Simulation summary

| compound | system | method | remark | N-H bond length (charge state 0) [Å] | harmonic N-H stretch wavenumber (charge state 0) [cm-1] | anharmonic N-H stretch wavenumber (charge state 0) [cm-1] | harmonic N-D stretch wavenumber (charge state 0) [cm-1] | anharmonic N-D stretch wavenumber (charge state 0) [cm-1] |
|---|---|---|---|---|---|---|---|---|
| an N dangling bond (backed by two Si) with added H near the interface of Si3N4 on the polar faces of GaN | 3.4 Å into the amorphous Si3N4 from interface 2, the N face, (000-1), of GaN against Si3N4 | r2SCAN | one site in one model; this method missed its lab check | 1.029 | 3163 | 2902 | 2311 | 2173 |
| Si dangling bond (backed by two N and one O) with an added NH₂ near the Si₂N₂O/Si(001) interface | 3.4 Å from interface 2 on the amorphous Si₂N₂O side | r2SCAN | one site in one model; the passivant also bonds to other atoms; this method missed its lab check | 1.026 | 3341 | 3170 | 2441 | 2350 |